DFT results

crystal	system	theory	remark	E_vac(modified) − E_vac(unmodified), each relative to the potential deep in the slab [eV]
Br adsorbed on clean Si(111)-2×2 (adatom and rest-atom structure), 1.3 atoms/nm²	A = 1.53 nm² per surface cell	rev-vdW-DF2//r²SCAN+rVV10	r2SCAN+rVV10 missed its lab check on level shifts	0.15
reorganized form of the bare monoclinic ZrO2 (001) facet after HBr adsorption to a coverage of 11.2 nm⁻²	A = 1.07 nm² per surface cell	RPBE//r²SCAN+rVV10	a rebuilt layer, which a real surface needn't reach	0.99
hexagonal La2O3(0001) + 3.3 HBr/nm² (adsorbed on the bare surface)	A = 1.20 nm² per surface cell	HSE06//r²SCAN+rVV10	a rebuilt layer, which a real surface needn't reach	0.83
GaN(0001) surface precovered with 3/4 ML NH2 and 1/4 ML NH3 atop Ga, with 1.0 HF per nm² then adsorbed	A = 1.05 nm² per surface cell	RPBE//r²SCAN+rVV10	the polar slab has an unscreened field	-0.13